1. LaScNi10 (Pmmm, orthorhombic), neutral V_Ni center (site 2 of 5), 24-site supercell: HSE06 D(E) averaged from about 0.4 eV below to about 0.4 eV above E_F 0.339 states/eV per atom, near-E_F spin polarization -21.44 %, cell spin magnetic moment 9.648 μ_B, maximum site-projected spin moment 0.792 μ_B
2. hafnium trisulfide (HfS3) (P2_1/m, monoclinic), Rh_Hf center, substitution level 1/8: TASK theoretical largest gap near E_F 1.217 eV, theoretical energy separation between the highest filled and lowest empty states 0.000 eV [experimental value: undoped HfS3 (ZrSe3 type, P21/m): optical gap 2.8 eV (optical absorption)]
3. MnRhCl6 (C2, monoclinic), 2D sheet, 2-layer stack: rev-vdW-DF2 E_vac − E_CBM 6.25 eV
4. PtAuGa2 (Pmc2_1, orthorhombic): PBEsol E_form -0.47 eV per atom
5. Lu3ScNb4Si4 (I4mm): HSE06 (remark: doubtful: it includes the strain energy of another functional's geometry) enthalpy of mixing ΔH_mix from the P4/nmm end members ScNbSi and LuNbSi 4.116 meV/atom
6. γ-germanium nitride: PET-MAD-S 1.6 (machine-learned potential) E_form -0.08 eV per atom [experimental value: Ge3N4 (phase not stated): formation enthalpy -15.1 kcal/mol (298 K)]
7. CoI2O6 (P2_1, monoclinic), S_O center (site 1 of 6), substitution level 1/24: r2SCAN cell length a 5.582 Å, cell parameter along the b axis 5.221 Å, c-axis length 9.463 Å, mean dopant–neighbour distance over the 2 closest atoms 2.338 Å, relative change in volume per atom 4.121 %
8. Al2S3 (C2/m), (100) surface, 14.9 Å film: r2SCAN E_vac − E_CBM 4.29 eV
9. Cs2MnSnTe4 (Fddd), (001) surface, 12.7 Å film: HISS E_vac − E_CBM 3.11 eV
10. MgLa2ZrO6 (P21/c): LDA theoretical largest gap near E_F 4.175 eV, theoretical energy separation between the highest filled and lowest empty states 4.175 eV
11. Sn5GeSi5C (Cm): r2SCAN average distance from Sn to the nearest atom 2.456 Å, average distance from Ge to the nearest atom 2.075 Å
12. Ru5Ir2Ni3 (P3m1, trigonal): PBEsol D(E) averaged from about 0.4 eV below to about 0.4 eV above E_F 1.157 states/eV per atom, near-E_F spin polarization -17.93 %, maximum site-projected spin moment 0.600 μ_B
13. InGa7P5As3 (Cm): r2SCAN cell length a 25.92 Å, cell parameter along the b axis 3.948 Å, c-axis length 6.850 Å, ∠(a, c) of the conventional cell 95.09 deg
14. XA-type Fe2CoSi, (110) surface, slab thickness = 5.9 Å: optB88-vdW workfunction 4.80 eV
15. Ca2La2InSnGe4 (P2/m, monoclinic): SevenNet-l3i5 (machine-learned potential) volume per atom 25.7 Å³ per atom
16. Ti5Pt4NiGe5 (Cm, monoclinic), neutral V_Ti center (site 1 of 5), 45-atom cell, μ_i = μ_i(pure element): r2SCAN E_form 4.24 eV
17. MnFeAs (F-43m, cubic), (110) surface, slab thickness = 9.6 Å: r2SCAN (remark: doubtful) surface formation energy 1.31 J m⁻²
18. Ta2Se, neutral V_Ta center (14-fold site) in a sheet, supercell of 54 atoms, under selenium-rich conditions: r2SCAN (remark: doubtful) E_form 2.31 eV
19. Ba3Al5 (P6_3/mmc, hexagonal), Ge_Al center (3-fold site), substitution level 1/20: HSE03 D(E) averaged from about 0.4 eV below to about 0.4 eV above E_F 0.369 states/eV per atom
20. Ta5Nb2 (I4/mmm, tetragonal), (101) surface, slab thickness = 9.7 Å: PBEsol workfunction 3.83 eV
21. VRuFePt (Pmmm, orthorhombic): PBEsol (remark: doubtful) D(E) averaged from about 0.4 eV below to about 0.4 eV above E_F 0.886 states/eV per atom, near-E_F spin polarization -19.81 %, maximum site-projected spin moment 1.797 μ_B
22. VRh (Cmmm, orthorhombic), (100) surface, slab thickness = 14.4 Å: vdW-DF (remark: doubtful: it includes the strain energy of another functional's geometry) surface formation energy 2.70 J m⁻²
23. ordered Bi2S1.5Te1.5 (Cm, monoclinic), neutral Te_Bi center (site 3 of 4), 30-atom cell, μ_i = μ_i(pure element): PET-OMat-S+D3(BJ) (machine-learned potential) E_form 1.55 eV
24. Mg2MnSe3 (Imm2, orthorhombic): PBEsol+DMFT (remark: not the ground state) long-time d-shell moment in the paramagnet (maximum over sites) 4.836 μ_B, largest equal-time local magnetic moment of any d shell 4.853 μ_B
25. Pt6Zn2Pb3Sb (Pm, monoclinic): r2SCAN E_form -0.37 eV per atom
26. Cs5Nb2S4Cl9 (Immm, orthorhombic), Te_Cl center (site 2 of 3), substitution level 1/18: HSE06 theoretical largest gap near E_F 1.175 eV, theoretical energy separation between the highest filled and lowest empty states 1.132 eV, cell spin magnetic moment 1 μ_B, maximum site-projected spin moment 0.380 μ_B
27. AgSnF6 (P-1, triclinic), neutral F_i center, 32-site supercell: HSE06 D(E) averaged from about 0.4 eV below to about 0.4 eV above E_F 0.274 states/eV per atom
28. AlB2-type molybdenum diboride, neutral V_Mo center, supercell of 24 atoms, under molybdenum-rich conditions: PET-OMAD-S (machine-learned potential) E_form 0.15 eV
29. Ca2MnBr6, neutral V_Br center (next to 3 Ca) in a sheet, 27-site supercell: MS1 cell spin magnetic moment 14 μ_B, maximum site-projected spin moment 4.346 μ_B
30. BaPd6Sb4 (P-6m2), neutral Sb vacancy (6-fold site), 33-atom cell, from the pure elements: PBEsol E_form 1.68 eV
31. Ba2GeO2Te2 (P2_1/m, monoclinic), (010) surface, slab thickness = 12.8 Å: HSE06 theoretical minimum direct band gap 2.146 eV
32. AgAl8 (I4/mmm), (110) surface, 12.1 Å film: PBEsol workfunction 4.44 eV